Computed values

Calculations on the gas-phase dissociation BMe2(CH2SiMe3) → BMe(CH2SiMe3) + CH3 with r2SCAN-D4//ωB97X-D3(BJ) (remark: not checked against measurements) yield a bond dissociation energy (BDE) at 0 K of 4.04 eV.
With PBE0-D3(BJ)//ωB97X-D3(BJ), we obtain for gas-phase loss of an Cl atom from YCl<sub>3</sub>(py), giving YCl<sub>2</sub>(py) (py: pyridine) (remark: not checked against measurements) a bond dissociation energy (BDE) at 0 K of 5.16 eV.
With ωB97M-V//ωB97X-D3(BJ), we obtain for the gas-phase dissociation NbCl<sub>5</sub>(thf) → NbCl<sub>5</sub> + THF (thf: tetrahydrofuran) (remark: not checked against measurements) a bond dissociation energy (BDE) at 0 K of 1.01 eV.
Calculations on the gas-phase dissociation PdMe2(PMe3) → PdMe(PMe3) + CH3 with B2GP-PLYP-D3(BJ)//ωB97X-D3(BJ) (remark: not checked against measurements) yield a bond dissociation energy (BDE) at 0 K of 2.15 eV.
Calculations on the gas-phase dissociation CoCp(PF3) → Co(PF3) + Cp with r2SCAN-D4//ωB97X-D3(BJ) (remark: not checked against measurements) yield a bond dissociation energy (BDE) at 0 K of 4.07 eV.
Calculations on the gas-phase dissociation Cr(CO)4(SMe2) → Cr(CO)4 + Me2S with ωB97M-V//ωB97X-D3(BJ) (remark: not checked against measurements) yield a bond dissociation energy (BDE) at 0 K of 1.40 eV.
Calculations on the gas-phase dissociation Si(OH)(OEt)2 → Si(OEt)2 + OH with CCSD(T)//ωB97X-D3(BJ) (remark: not checked against measurements) yield a bond dissociation energy (BDE) at 0 K of 3.35 eV.
With CCSD(T)//ωB97X-D3(BJ), we obtain for the gas-phase dissociation HNsBu2 → CH3CH2CH(CH3)NHC(CH3)CH2CH3 + H (parent molecule: di-sec-butylamine) (remark: not checked against measurements) a bond dissociation energy (BDE) at 0 K of 3.85 eV.
Calculations on the gas-phase dissociation SeCl(OtBu) → Se(OtBu) + Cl with B2GP-PLYP-D3(BJ)//ωB97X-D3(BJ) (remark: not checked against measurements) yield a bond dissociation energy (BDE) at 0 K of 2.56 eV.
With B2GP-PLYP-D3(BJ)//ωB97X-D3(BJ), we obtain for the gas-phase dissociation BMe2(acac) → BMe(acac) + CH3 (acac: acetylacetonato) (remark: not checked against measurements) a bond dissociation energy (BDE) at 0 K of 2.26 eV.
With PBE0-D3(BJ)//ωB97X-D3(BJ), we obtain for the gas-phase dissociation MgCp(SiMe3) → Mg(SiMe3) + Cp (remark: not checked against measurements) a bond dissociation energy (BDE) at 0 K of 3.49 eV.
Calculations on the gas-phase dissociation TeH(NEt2) → Te(NEt2) + H with PBE0-D3(BJ)//ωB97X-D3(BJ) (remark: not checked against measurements) yield a bond dissociation energy (BDE) at 0 K of 2.40 eV.